- gas-phase reaction Ti(N(CH3)2)4 → Ti(CH3NCH2)(N(CH3)2)2 + HN(CH3)2: CCSD(T)//PBE0-D3(BJ) (remark: the same calculation in ωB97M-V missed its lab check on main-group barriers; the saddle lies below the separated products) ΔH‡_298 (single step) 148.8 kJ mol⁻¹
- single layer of SnS-type SnSe, at +1% biaxial strain, in a form with no polar shift, on the polar form's lattice: r2SCAN+rVV10 (remark: not checked against measurements) energy difference ΔE relative to the polar phase 102.91 meV per 4-atom cell
- reaction of adsorbed AlCl with adsorbed H to form adsorbed Al and adsorbed HCl on Al-terminated RuAl(100): harmonic transition-state theory on RPBE//rev-vdW-DF2 (remark: the path may rise further; only an estimate, as no saddle converged) log₁₀(k_1/s⁻¹), forward step, per site with θ = 1 for each adsorbed reactant, T = 200 °C -3.0, log₁₀(k_1/s⁻¹), forward step, per site with θ = 1 for each adsorbed reactant, T = 300 °C 0.0, log₁₀(k_1/s⁻¹), forward step, per site with θ = 1 for each adsorbed reactant, T = 400 °C 2.2
- reaction of AlH(CH3)2 with SiHCl3 to form Al(SiCl3)(CH3)2 and H2 in the gas phase: PW6B95-D3(BJ)//ωB97X-D3(BJ) (remark: not checked against measurements) activation enthalpy at 298 K relative to the separated reactants on the singlet surface 82.3 kJ mol⁻¹